DFT results

oxygen vacancy near the GeO$_2$/Ge(001) interface, 1.9 Å into the amorphous GeO2 from interface 1, total charge 0, reaction: Ge-Ge + HF → Ge-F + H-Ge; RPBE (remark: one path at one site in one model; an end point may not be fully relaxed; the products have a lower arrangement; not checked against measurements); final-state energy relative to the isolated neutral site and gas-phase HF: 0.87 eV